Simulation summary

W₃V₂C₅ (P6̄m2) / r²SCAN+SOC / energy of formation -0.20 eV/atom
Rb₂BiSbO₄ (C2), uniaxial strain ∥ [100]: +1.5% / r²SCAN / lowest optical phonon at the zone centre (negative if imaginary) 56.91 cm⁻¹ / mean electronic relative permittivity 3.572 / long-wavelength refractive index (mean over directions) 1.890